DFT results

1. Cr3Si-type AlMo3: vdW-DF-cx formation energy -0.2 eV/atom
2. Mg3Ga2O6 [R3m], -2.4% biaxial strain in the (0001) plane: GW (G0W0 from HSE06) calculated smallest direct gap 5.569 eV